Dy2Pd3PbBi in R3m by a learned potential, quasi-harmonic to first order, on a structure that the potential relaxed and DFT didn't -> mean linear thermal expansivity at 300 K calculated with a machine-learned force field (MLFF) 13.5 ×10⁻⁶ K⁻¹, average linear CTE (300–1000 K, MLIP) 13.7 ×10⁻⁶ K⁻¹, Grüneisen parameter γ at 300 K (MLIP) 2.07, (∂P/∂T)_V at 300 K from a machine-learned interatomic potential 3.88 MPa/K, lattice thermal expansion coefficient (1/a)(da/dT) at 300 K with an ML potential 17.1 ×10⁻⁶ K⁻¹, linear thermal expansion coefficient along the b axis at 300 K from a machine-learned potential 17.1 ×10⁻⁶ K⁻¹
monoclinic LiMnO$_{2}$ by a learned potential, quasi-harmonic to first order, on a structure that the potential relaxed and DFT didn't -> mean linear thermal expansivity at 300 K calculated with a machine-learned force field (MLFF) 21.9 ×10⁻⁶ K⁻¹, Grüneisen parameter γ at 300 K (MLIP) 1.88, (∂P/∂T)_V at 300 K from a machine-learned interatomic potential 6.50 MPa/K
SrIrSi3 in I4mm by PET-OMat, quasi-harmonic to first order (on a structure that the potential relaxed and DFT didn't) -> mean linear thermal expansivity at 300 K calculated with a machine-learned force field (MLFF) 9.0 ×10⁻⁶ K⁻¹, average linear CTE (300–1000 K, MLIP) 9.7 ×10⁻⁶ K⁻¹, Grüneisen parameter γ at 300 K (MLIP) 1.34, lattice thermal expansion coefficient (1/a)(da/dT) at 300 K with an ML potential 13.7 ×10⁻⁶ K⁻¹, linear thermal expansion coefficient along the b axis at 300 K from a machine-learned potential 13.7 ×10⁻⁶ K⁻¹, thermal expansion coefficient along the c axis at 300 K from a machine-learned potential -0.5 ×10⁻⁶ K⁻¹
Li2Mg4Hf9N14 in P-3m1 by a learned potential, quasi-harmonic to first order, on a structure that the potential relaxed and DFT didn't -> mean linear thermal expansivity at 300 K calculated with a machine-learned force field (MLFF) 8.1 ×10⁻⁶ K⁻¹, average linear CTE (300–1000 K, MLIP) 9.6 ×10⁻⁶ K⁻¹, Grüneisen parameter γ at 300 K (MLIP) 1.69, (∂P/∂T)_V at 300 K from a machine-learned interatomic potential 4.79 MPa/K, lattice thermal expansion coefficient (1/a)(da/dT) at 300 K with an ML potential 7.4 ×10⁻⁶ K⁻¹, linear thermal expansion coefficient along the b axis at 300 K from a machine-learned potential 7.4 ×10⁻⁶ K⁻¹
Sc2W3Si4 in P21/c by a learned potential, quasi-harmonic to first order, on a structure that the potential relaxed and DFT didn't -> mean linear thermal expansivity at 300 K calculated with a machine-learned force field (MLFF) 6.4 ×10⁻⁶ K⁻¹, average linear CTE (300–1000 K, MLIP) 7.1 ×10⁻⁶ K⁻¹, Grüneisen parameter γ at 300 K (MLIP) 1.57, (∂P/∂T)_V at 300 K from a machine-learned interatomic potential 3.64 MPa/K
Na2ZnSiSe4 in I-42m by PET-OMAD, quasi-harmonic to first order (on a structure that the potential relaxed and DFT didn't) -> mean linear thermal expansivity at 300 K calculated with a machine-learned force field (MLFF) 33.7 ×10⁻⁶ K⁻¹, Grüneisen parameter γ at 300 K (MLIP) 1.68, lattice thermal expansion coefficient (1/a)(da/dT) at 300 K with an ML potential 43.5 ×10⁻⁶ K⁻¹, linear thermal expansion coefficient along the b axis at 300 K from a machine-learned potential 43.5 ×10⁻⁶ K⁻¹, thermal expansion coefficient along the c axis at 300 K from a machine-learned potential 14.3 ×10⁻⁶ K⁻¹
AlIrTa$_{2}$O$_{8}$ in No. 44 by a learned potential, quasi-harmonic to first order, on a structure that the potential relaxed and DFT didn't -> mean linear thermal expansivity at 300 K calculated with a machine-learned force field (MLFF) 3.5 ×10⁻⁶ K⁻¹, average linear CTE (300–1000 K, MLIP) 4.8 ×10⁻⁶ K⁻¹, Grüneisen parameter γ at 300 K (MLIP) 0.94, (∂P/∂T)_V at 300 K from a machine-learned interatomic potential 2.58 MPa/K, lattice thermal expansion coefficient (1/a)(da/dT) at 300 K with an ML potential 2.6 ×10⁻⁶ K⁻¹, linear thermal expansion coefficient along the b axis at 300 K from a machine-learned potential 0.9 ×10⁻⁶ K⁻¹
NaHfZr$_{2}$N$_{4}$ in No. 65 by a learned potential, quasi-harmonic to first order, on a structure that the potential relaxed and DFT didn't -> mean linear thermal expansivity at 300 K calculated with a machine-learned force field (MLFF) 7.8 ×10⁻⁶ K⁻¹, average linear CTE (300–1000 K, MLIP) 9.0 ×10⁻⁶ K⁻¹, Grüneisen parameter γ at 300 K (MLIP) 1.84, (∂P/∂T)_V at 300 K from a machine-learned interatomic potential 4.95 MPa/K, lattice thermal expansion coefficient (1/a)(da/dT) at 300 K with an ML potential 8.9 ×10⁻⁶ K⁻¹, linear thermal expansion coefficient along the b axis at 300 K from a machine-learned potential 7.6 ×10⁻⁶ K⁻¹
HfZr$_{5}$ in No. 189 by a learned potential, quasi-harmonic to first order, on a structure that the potential relaxed and DFT didn't -> mean linear thermal expansivity at 300 K calculated with a machine-learned force field (MLFF) 6.2 ×10⁻⁶ K⁻¹, average linear CTE (300–1000 K, MLIP) 6.4 ×10⁻⁶ K⁻¹, Grüneisen parameter γ at 300 K (MLIP) 1.07, (∂P/∂T)_V at 300 K from a machine-learned interatomic potential 1.86 MPa/K, lattice thermal expansion coefficient (1/a)(da/dT) at 300 K with an ML potential 4.8 ×10⁻⁶ K⁻¹, linear thermal expansion coefficient along the b axis at 300 K from a machine-learned potential 4.8 ×10⁻⁶ K⁻¹
NdGdB$_{2}$O$_{6}$ in No. 11 by a learned potential, quasi-harmonic to first order, on a structure that the potential relaxed and DFT didn't -> mean linear thermal expansivity at 300 K calculated with a machine-learned force field (MLFF) 11.8 ×10⁻⁶ K⁻¹, average linear CTE (300–1000 K, MLIP) 13.0 ×10⁻⁶ K⁻¹, Grüneisen parameter γ at 300 K (MLIP) 1.77, (∂P/∂T)_V at 300 K from a machine-learned interatomic potential 4.31 MPa/K
ZrGe in No. 63 by a learned potential, quasi-harmonic to first order, on a structure that the potential relaxed and DFT didn't -> mean linear thermal expansivity at 300 K calculated with a machine-learned force field (MLFF) 8.1 ×10⁻⁶ K⁻¹, average linear CTE (300–1000 K, MLIP) 8.5 ×10⁻⁶ K⁻¹, Grüneisen parameter γ at 300 K (MLIP) 1.48, (∂P/∂T)_V at 300 K from a machine-learned interatomic potential 2.94 MPa/K, lattice thermal expansion coefficient (1/a)(da/dT) at 300 K with an ML potential 5.6 ×10⁻⁶ K⁻¹, linear thermal expansion coefficient along the b axis at 300 K from a machine-learned potential 8.2 ×10⁻⁶ K⁻¹
AlB2-type ZrB$_{2}$ in No. 191 by a learned potential, quasi-harmonic to first order, on a structure that the potential relaxed and DFT didn't -> mean linear thermal expansivity at 300 K calculated with a machine-learned force field (MLFF) 4.8 ×10⁻⁶ K⁻¹, average linear CTE (300–1000 K, MLIP) 6.5 ×10⁻⁶ K⁻¹, Grüneisen parameter γ at 300 K (MLIP) 1.36, (∂P/∂T)_V at 300 K from a machine-learned interatomic potential 3.54 MPa/K, lattice thermal expansion coefficient (1/a)(da/dT) at 300 K with an ML potential 4.4 ×10⁻⁶ K⁻¹, linear thermal expansion coefficient along the b axis at 300 K from a machine-learned potential 4.4 ×10⁻⁶ K⁻¹; vs experiment: linear thermal expansion coefficient 5.9 10⁻⁶/K (AlB2 type (C32), ceramic), linear thermal expansion coefficient 6.8 10⁻⁶/K (hexagonal, in the basal plane, 298 to 1273 K)
Rb$_{2}$KVF$_{6}$ in No. 87 by PET-OMat, quasi-harmonic to first order (on a structure that the potential relaxed and DFT didn't) -> mean linear thermal expansivity at 300 K calculated with a machine-learned force field (MLFF) 26.5 ×10⁻⁶ K⁻¹, Grüneisen parameter γ at 300 K (MLIP) 1.25, lattice thermal expansion coefficient (1/a)(da/dT) at 300 K with an ML potential 56.4 ×10⁻⁶ K⁻¹, linear thermal expansion coefficient along the b axis at 300 K from a machine-learned potential 56.4 ×10⁻⁶ K⁻¹, thermal expansion coefficient along the c axis at 300 K from a machine-learned potential -33.4 ×10⁻⁶ K⁻¹
LiPd$_{2}$Ga$_{3}$ in No. 164 by a learned potential, quasi-harmonic to first order, on a structure that the potential relaxed and DFT didn't -> mean linear thermal expansivity at 300 K calculated with a machine-learned force field (MLFF) 18.5 ×10⁻⁶ K⁻¹, Grüneisen parameter γ at 300 K (MLIP) 2.29, (∂P/∂T)_V at 300 K from a machine-learned interatomic potential 6.20 MPa/K, lattice thermal expansion coefficient (1/a)(da/dT) at 300 K with an ML potential 17.9 ×10⁻⁶ K⁻¹, linear thermal expansion coefficient along the b axis at 300 K from a machine-learned potential 17.9 ×10⁻⁶ K⁻¹, thermal expansion coefficient along the c axis at 300 K from a machine-learned potential 19.8 ×10⁻⁶ K⁻¹
PaTc2 in I41/amd by PET-OMat, quasi-harmonic to first order (on a structure that the potential relaxed and DFT didn't) -> mean linear thermal expansivity at 300 K calculated with a machine-learned force field (MLFF) 4.4 ×10⁻⁶ K⁻¹, average linear CTE (300–1000 K, MLIP) 4.5 ×10⁻⁶ K⁻¹, Grüneisen parameter γ at 300 K (MLIP) 1.15, lattice thermal expansion coefficient (1/a)(da/dT) at 300 K with an ML potential 3.1 ×10⁻⁶ K⁻¹, linear thermal expansion coefficient along the b axis at 300 K from a machine-learned potential 3.1 ×10⁻⁶ K⁻¹, thermal expansion coefficient along the c axis at 300 K from a machine-learned potential 6.9 ×10⁻⁶ K⁻¹
CsCaOs4P4 in P4/mmm by PET-OMAD, quasi-harmonic to first order (on a structure that the potential relaxed and DFT didn't) -> mean linear thermal expansivity at 300 K calculated with a machine-learned force field (MLFF) 11.3 ×10⁻⁶ K⁻¹, Grüneisen parameter γ at 300 K (MLIP) 1.11, lattice thermal expansion coefficient (1/a)(da/dT) at 300 K with an ML potential 7.3 ×10⁻⁶ K⁻¹, linear thermal expansion coefficient along the b axis at 300 K from a machine-learned potential 7.3 ×10⁻⁶ K⁻¹, thermal expansion coefficient along the c axis at 300 K from a machine-learned potential 19.3 ×10⁻⁶ K⁻¹